Q: What does r²SCAN + SOC give for Ba$_{4}$Bi$_{3}$SbO$_{12}$ (C2/m, No. 12) (remark: The undoped crystal's own electrons and holes change the coefficient by 10 μV/K or more up to 10¹⁸ per cm³ at 900 K, and the second set's often at heavier doping and lower temperature too. Those values hang on the gap, and on giving electrons and holes the same relaxation time. r2SCAN usually makes a gap too narrow. HSE06 gives these bands a gap of 1.33 eV)?
A: The 900 K thermoelectric power (TEP) without doping is -3 uV/K.

Q: What does r²SCAN + SOC give for NaNbN$_{2}$ (R$\bar{3}$m, No. 166)?
A: The Seebeck tensor component S$_{cc}$ at 600 K without doping is -889 uV/K.

Q: What does r²SCAN + SOC give for LiBaGe$_{2}$ (Pnma, No. 62) (remark: The undoped crystal's own electrons and holes change the coefficient by 10 μV/K or more up to 10²¹ per cm³ at 300 K, up to 10²¹ at 600 K and up to 10²¹ at 900 K, and the second set's often at heavier doping and lower temperature too. Those values hang on the overlap, and on giving electrons and holes the same relaxation time. r2SCAN can close a real gap. HSE06 gives these bands no gap)?
A: The intrinsic Seebeck coefficient along the b axis at 300 K is -2 uV/K.

Task: estimate the r²SCAN + SOC result for Ca$_{2}$Ga$_{2}$Se$_{2}$S$_{3}$ (P$\bar{3}$m1, No. 164).
Answer: intrinsic a-axis thermopower at 600 K -849 uV/K and Seebeck tensor component S$_{cc}$ at 600 K without doping -1096 uV/K

Q: What does HSE06 + SOC give for SrSnTa$_{2}$O$_{7}$ (I$\bar{4}$m2, No. 119)?
A: The 600 K thermoelectric power (TEP) without doping is -495 uV/K.

Q: What does r²SCAN + SOC give for 4H-stannic selenide (remark: The undoped crystal's own electrons and holes change the coefficient by 10 μV/K or more up to 10¹⁸ per cm³ at 600 K and up to 10¹⁹ at 900 K, and the second set's often at heavier doping and lower temperature too. Those values, of which some even have their sign reversed, hang on the gap, and on giving electrons and holes the same relaxation time. r2SCAN usually makes a gap too narrow. HSE06 gives these bands a gap of 1.03 eV)?
A: The Seebeck tensor component S$_{cc}$ at 900 K without doping is -188 uV/K.

Q: What does HSE06 + SOC give for orthorhombic silicon monophosphide (Cmc2$_{1}$, No. 36)?
A: The Seebeck tensor component S$_{cc}$ at 900 K without doping is 307 uV/K.

Task: estimate the r²SCAN + SOC result for Sr$_{2}$Bi$_{3}$ (Pnna, No. 52) (remark: The undoped crystal's own electrons and holes change the coefficient by 10 μV/K or more up to 10²¹ per cm³ at 300 K, up to 10²¹ at 600 K and up to 10²¹ at 900 K, and the second set's often at heavier doping and lower temperature too. Those values, of which some even have their sign reversed, hang on the overlap, and on giving electrons and holes the same relaxation time. r2SCAN can close a real gap. HSE06 gives these bands no gap).
Answer: 300 K thermoelectric power (TEP) without doping -9 uV/K

Q: What does HSE06 + SOC give for WMoSe4 (P-3m1)?
A: The intrinsic a-axis thermopower at 600 K is 82 uV/K, the Seebeck tensor component S$_{cc}$ at 600 K without doping is -1058 uV/K and the Seebeck tensor component S$_{cc}$ at 900 K without doping is -568 uV/K.

Task: estimate the r²SCAN + SOC result for BiSbS$_{3}$ (Pnma, No. 62) (remark: The undoped crystal's own electrons and holes change the coefficient by 10 μV/K or more up to 10¹⁸ per cm³ at 900 K, and the second set's often at heavier doping and lower temperature too. Those values hang on the gap, and on giving electrons and holes the same relaxation time. r2SCAN usually makes a gap too narrow. HSE06 gives these bands a gap of 1.39 eV).
Answer: Seebeck tensor component S$_{cc}$ at 900 K without doping 59 uV/K

Task: estimate the r²SCAN + SOC result for BaSn$_{2}$S$_{5}$ (Pccn, No. 56).
Answer: intrinsic a-axis thermopower at 900 K -423 uV/K and intrinsic Seebeck coefficient along the b axis at 900 K -719 uV/K

Task: estimate the r²SCAN + SOC result for PtSnSe (Pca2$_{1}$, No. 29) (remark: The undoped crystal's own electrons and holes change the coefficient by 10 μV/K or more up to 10¹⁹ per cm³ at 600 K and up to 10²⁰ at 900 K, and the second set's often at heavier doping and lower temperature too. Those values, of which some even have their sign reversed, hang on the gap, and on giving electrons and holes the same relaxation time. r2SCAN usually makes a gap too narrow. HSE06 gives these bands a gap of 0.67 eV).
Answer: intrinsic Seebeck coefficient along the b axis at 300 K 36 uV/K

Task: estimate the HSE06 + SOC result for YPtGe$_{2}$ (Immm, No. 71).
Answer: Seebeck tensor component S$_{cc}$ at 300 K without doping -5 uV/K, Seebeck tensor component S$_{cc}$ at 600 K without doping -5 uV/K and Seebeck tensor component S$_{cc}$ at 900 K without doping -1 uV/K

Q: What does HSE06 + SOC give for Ba$_{3}$CaBi$_{2}$O$_{9}$ (P$\bar{3}$m1, No. 164)?
A: The intrinsic a-axis thermopower at 900 K is -616 uV/K and the Seebeck tensor component S$_{cc}$ at 900 K without doping is -607 uV/K.

Q: What does HSE06 + SOC give for ZnInON (Pmc2$_{1}$, No. 26)?
A: The intrinsic a-axis thermopower at 600 K is -312 uV/K, the intrinsic a-axis thermopower at 900 K is -200 uV/K, the intrinsic Seebeck coefficient along the b axis at 600 K is -887 uV/K, the intrinsic Seebeck coefficient along the b axis at 900 K is -581 uV/K, the Seebeck tensor component S$_{cc}$ at 600 K without doping is -848 uV/K and the Seebeck tensor component S$_{cc}$ at 900 K without doping is -570 uV/K.

Task: estimate the r²SCAN + SOC result for Ca$_{4}$TiN$_{4}$ (P$\bar{1}$, No. 2).
Answer: 900 K thermoelectric power (TEP) without doping -828 uV/K